Simulation summary

When Al<sub>5</sub>P<sub>3</sub>As<sub>2</sub> (space group Imm2) is calculated with DFT (LDA) (remark: doubtful), the effective mass of electrons is 0.33 m0.